formula & space group & system & theory & result \\
\hline
BaPtBi₃ & P1 & potassium at the barium position (KBa), 1 in 6 & HSEsol & density of states N(E) averaged over approximately EF ± 0.4 eV 0.400 states/eV per atom \\
Hf₃Ta₂NbC₆ & P1̄ & phosphorus at the carbon position (PC) (next to 3 Hf, 2 Nb and 1 Ta), 1 in 12 & DFT (PBEsol) & density of states N(E) averaged over approximately EF ± 0.4 eV 0.296 states/eV per atom \\
cubic Laves phase NbCr₂ & - & - & OFR2 & density of states N(E) averaged over approximately EF ± 0.4 eV 1.102 states/eV per atom \\
Cu₂FeGeSe₄ & Fmm2 & - & DFT (r2SCAN) & density of states N(E) averaged over approximately EF ± 0.4 eV 0.116 states/eV per atom; largest on-site spin moment 3.354 Bohr magnetons \\